Q: What does r2SCAN on HSE06 geometries give for Bi on the In site in bixbyite indium oxide (q = +1, S = 1/2, 6-fold coordinated In site with a mean O–In distance of 2.19 Å, approximate C2 symmetry)?
A: The net spin on all the Bi atoms is 0.18 electrons, the net spin on all the In atoms is 0.02 electrons and the net spin on all the O atoms is 0.80 electrons.